bare, unpassivated (110) GaAs, Cl atom (bonded to Ga of the surface) of reacted SiH2Cl2 (split into ClH2Si (on As) and Cl (on Ga)), coverage 0.74 per nm² | r2SCAN+rVV10 (remark: other products may be lower) | Cl(adsorbate)-Ga(surface) bond distance 2.19 Å | perpendicular height above the outermost heavy atom of the adsorbate-free substrate 1.6 Å